Computed values

Formula	System	Functional	Remark	Net spin on the atom (in its Voronoi cell) [electrons]
diamond cubic Si	Fe_Si defect, charge +1, spin 3/2, about Cs symmetry, nucleus: Si with 4 Si at 2.35 to 2.38 Å, 3.92 Å from the atom with the most spin	DD-PBE0 on HSE06 geometries	not fully relaxed; may be spin-contaminated; not a gapped ground state in this method; sensitive to the k-mesh	0.012
4H-SiC	Ti_Si–Va_C pair, 4H polytype, charge -1, spin 1/2, on the hexagonal site of C and the quasi-cubic site of Si, about Cs symmetry, nucleus: Si with 3 C at 1.89 to 1.92 Å, 2.75 Å from the atom with the most spin, mean of 2 alike	DD-PBE0 on HSE06 geometries	-	0.156